When CoNi₂Al₃ (space group P3̄m1) is calculated with DFT-PBEsol, the E_form is -0.6 eV per atom.
When Hf4FeCu3 (space group P4/mmm) is calculated with DFT (LDA) (remark: doubtful: it includes the strain energy of another functional's geometry), the E_form is -0.2 eV per atom.
When MgMnNi₂N (space group P4/mmm) is calculated with DFT (LDA) (remark: doubtful: it includes the strain energy of another functional's geometry), the E_form is -0.3 eV per atom.
When Hf₆HgBi₂ (space group P6̄2m) is calculated with r2SCAN+rVV10, the E_form is -0.2 eV per atom.
When CaLaAuZn (space group F4̄3m) is calculated with hybrid DFT (HSE06) (remark: doubtful: it includes the strain energy of another functional's geometry), the E_form is -0.5 eV per atom.
We ran DFT-PBEsol on In₃Ba₂SrAsSb₂ (space group Amm2) and found that its E_form is -0.7 eV per atom.
We ran r2SCAN+rVV10 on MnSnS₄ (space group P2/m) (ferromagnetic) and found that its E_form is -0.7 eV per atom.
When HfSnS₂Se₂ (space group C2/m) is calculated with rVV10, the E_form is -0.9 eV per atom.
When Ta5Nb5Mn2 (space group Pmm2) (Pmm2 order with 34% unlike pairs) is calculated with optB88-vdW (remark: doubtful: it includes the strain energy of another functional's geometry), the E_form is 0.0 eV per atom.
When Ba₂AgAl₂O₆ (space group C2/m) is calculated with LAK (remark: doubtful: it includes the strain energy of another functional's geometry), the E_form is -2.6 eV per atom.
We ran DFT (LDA) on C₁₈H₁₆S₂ (space group P2₁/c) (remark: doubtful: it includes the strain energy of another functional's geometry) and found that its E_form is -0.1 eV per atom.
We ran SevenNet-0 (machine-learned potential) on NbO (space group P4/nmm) and found that its E_form is -1.8 eV per atom. In the lab, NbO (Pm-3m) shows a formation enthalpy of -412 kJ/mol (298 K).
When Zr4Ir3RhPt4Zn4 (space group P-43m) is calculated with DFT (r2SCAN), the E_form is -0.8 eV per atom.
We ran MACE-MPA-0 (machine-learned potential) on Fe₇Ni (space group Cmmm) and found that its E_form is 0.0 eV per atom.
We ran DFT (r2SCAN) on Zn₃Hg₃S₄Te₂ (space group P3m1) and found that its E_form is -0.4 eV per atom.
We ran BEEF-vdW on Ti5Mo6Cu (space group Immm) (remark: doubtful: it includes the strain energy of another functional's geometry) and found that its E_form is 0.1 eV per atom.
We ran RPA@r2SCAN on ZrFePb2O6 (space group Fm-3m) and found that its E_form is -1.9 eV per atom.
When Zr₃Se₂Te₄ (space group P3̄m1) is calculated with DFT (LDA) (remark: doubtful: it includes the strain energy of another functional's geometry), the E_form is -1.0 eV per atom.
When CsIF₆ (space group R3̄m) is calculated with DFT (LDA), the E_form is -2.2 eV per atom.
We ran RPA@r2SCAN on TlPtPO₆ (space group P312) and found that its E_form is -1.2 eV per atom.
When SrNiCoSn₂ (space group P4/nmm) is calculated with DFT (r2SCAN), the E_form is -0.2 eV per atom.
When BaAl2S4 (space group I422) is calculated with DFT-PBEsol, the E_form is -1.5 eV per atom.
We ran DFT-PBEsol on SnZn₂F₆ (space group P6̄2m) and found that its E_form is -2.2 eV per atom.
We ran PET-OMat-S (machine-learned potential) on Nb₄Ga₄BiSb₃ (space group I4mm) and found that its E_form is -0.2 eV per atom.